compound & symmetry & case & theory & remark & result \\
\hline
InP & F-43m & Si on In's site at the coherent twin boundary on (111), a rotation twin, charge +1 & PBEsol on rescaled r2SCAN geometries (VASP) & not checked against measurements; uncertain by about 0.005 eV from the potential step across the fault & dopant segregation energy at the site closest to the fault plane, taken from the side of the polar fault with the lower dopant energy, negative values meaning segregation is favored 0.031 eV; minimum segregation energy over sites near the planar fault, for the side of the polar fault on which the defect has the lower energy, negative if bound to the fault -0.013 eV \\
AlRh & Pm$\bar{3}$m & Co at the Al position & PBEsol & - & Co defect site moment along the supercell's total magnetic moment 1.72 μB \\
F interstitial in amorphous In-Ga-Zn-O (In:Ga:Zn = 1:4:1) & - & site occupied as fluoride at defect charge -1, F bound 1.96 Å from Ga and 2.11 Å from Zn, electron chemical potential at the CBM, ½F$_2$ reference state & DD-PBE0 & a learned potential made the glass; not checked against measurements; one site in one model & energy required to form the defect in charge state -1 -3.59 eV \\
zinc at the Σ5 (210)[001] symmetric tilt grain boundary in bcc molybdenum & - & one Mo atom replaced by solute per 0.89 nm² of GB, 2.4 Å from the boundary plane & r2SCAN & this method missed its lab check & ΔE$_{seg}$ (bulk Mo substitutional reference, negative = exothermic segregation) -0.40 eV \\
gaseous SnFBr2 & - & name: dibromofluorotin & binary-encounter-Bethe (BEB) theory on Hartree-Fock orbitals with an ωB97M-V threshold & not checked against measurements & total ionisation cross section σ$_{ion}$ for 70 eV electrons 11.6 Å²; total ionisation cross section σ$_{ion}$ for 100 eV electrons 11.0 Å²; total ionisation cross section σ$_{ion}$ for 200 eV electrons 8.54 Å²; total ionisation cross section σ$_{ion}$ for 500 eV electrons 4.93 Å²; total ionisation cross section σ$_{ion}$ for 1000 eV electrons 2.97 Å² \\
MoCl$_4$(NCO)⁺ formation from gas-phase MoCl$_5$(NCO) (e⁻ + MoCl$_5$(NCO) → MoCl$_4$(NCO)⁺ + Cl + 2e⁻) & - & - & PBE0-D3(BJ)//ωB97X-D3(BJ) & not checked against measurements & thermochemical threshold at 0 K 10.26 eV \\
O_i in a-InGaZnO$_4$ & - & site hosting a peroxide anion at net defect charge 0, cation–O distances 1.95 and 2.06 Å (both Zn) for one atom, 1.90 Å (Ga) and 2.32 Å (In) for the other & r2SCAN & a learned potential made the glass; not checked against measurements, and a related check on crystals missed; a single hole may be bound too weakly; one site in one model & (0/-) acceptor level below the conduction band 0.09 eV; (-/2-) double acceptor level below the conduction band 1.16 eV; (0/-) acceptor level above the valence band 1.27 eV; (-/2-) double acceptor level above the valence band 0.20 eV \\
amorphous oxide with a metal composition of In:Ga:Zn = 2:1:2 & - & O atom (bonded to 2 In, 1 Ga and 1 Zn; 2.57 Å from the defect) at interstitial H (charge -1; as H on metal; nearest metals Zn at 1.6 Å, Ga at 1.8 Å, In at 3.0 Å, Zn at 3.5 Å and In at 3.5 Å) & LAK on r2SCAN geometries & such values missed their lab check; a learned potential made the glass; usually not the lowest form at this charge; includes a lasting rearrangement of the glass & ¹⁷O C_Q 2.58 MHz \\
electron-induced loss of a singly charged chlorine cation from gas-phase CoCl$_2$(PH$_3$) leaving neutral CoCl(PH$_3$) and 2 free electrons & - & - & r2SCAN-D4//ωB97X-D3(BJ) & not checked against measurements & thermochemical threshold at 0 K 16.42 eV \\
gas-phase dissociation nPrCOOH⁺ (rearranged) → CH3CH2CH2CO2⁺ (as loosely held pieces) + H & - & parent molecule: butyric acid & ωB97M-V//ωB97X-D3(BJ) & not checked against measurements & D(0 K) 1.54 eV \\
GaN & - & Tc at the Ga position, overall spin moment 2 μB when the defect charge is +2, 1 μB when it is +1 & HSE06 & from an extrapolated curve; such barriers missed their lab check, and real ones can be far lower & ΔE$_b$ for electron capture, q = +2 (classical, from potential energy curves along the configuration coordinate) 0.72 eV \\
amorphous SiO$_2$ with a surface OH density of 4.1 nm⁻² & - & Mo atom (in C12H31MoN4; bonded to 4 N, and to O of the surface) of reacted Mo(NtBu)2(NMe2)2 (turned into C12H31MoN4 (with H from the slab, on O)), adsorbate coverage of 0.34 per nm² & r2SCAN ΔSCF on r2SCAN+rVV10 geometries & its lab check passed, but had no case like this; one small patch, and a learned potential made the glass; the surface is metastable, as it has a lower form; its calibration, in a metal, may not carry over; other products may be lower; less sure for a transition metal in a compound & Mo 3d5/2 core-electron binding energy (CEBE) from the adsorbate-free substrate's vacuum level on a scale anchored to one measured line 235.78 eV \\
SiH3(NMe2) adsorbed on hydroxylated anatase TiO2(001), with 4.7 terminal OH per nm² & - & molecular adsorption, coverage 0.78 nm⁻² & HSE06-D3//r2SCAN+rVV10 & not checked against measurements; the real surface's reconstruction is left out & E$_{ads}$ (negative for stable adsorption) -1.09 eV \\
o-Hf$_{0.5}$Zr$_{0.5}$O$_2$ (Pca2₁, polar) with 3.12% of O sites vacant and uncompensated & - & (111) layer biaxially strained by 0%, one Hf$_{16}$Zr$_{16}$O$_{62}$ quasirandom cell, no configurational averaging & r2SCAN+rVV10 & - & average Z*$_{Born}$(Hf) 5.29 e; average Z*$_{Born}$(Zr) 5.12 e; average Z*$_{Born}$(O) -2.69 e \\
In$_2$O$_3$ in the amorphous state & - & In atom (neighbours O at 2.08, 2.13, 2.16, 2.20 and 2.23 Å; nearest metal In at 3.08 Å; 4.96 Å from the defect) at an O vacancy holding one H (charge 0; as H on metal; the missing O was bonded to 3 In; nearest metals In at 2.1 Å, In at 2.5 Å, In at 2.5 Å, In at 3.3 Å and In at 3.6 Å) & LAK on r2SCAN geometries & not checked against measurements; a learned potential made the glass; it may ionize in a larger cell; the isotropic part lacks core polarization; this form is never the stable one in HSE06 & isotropic hyperfine parameter a for In-115 86.0 MHz; principal value of A(¹¹⁵In) with the smallest magnitude 82.0 MHz; A$_{mid}$(¹¹⁵In) (hyperfine principal value of intermediate magnitude) 83.0 MHz; A$_{max}$(¹¹⁵In) (hyperfine principal value of largest magnitude) 92.0 MHz \\
WO(C$_2$H$_4$)F$_3$/W(110) adsorption system & - & - & RPBE//rev-vdW-DF2 & the same calculation in rev-vdW-DF2 missed its lab check & energy of formation from W(s), CH$_4$(g), HF(g), H$_2$O(g) and H$_2$(g) -1.16 eV \\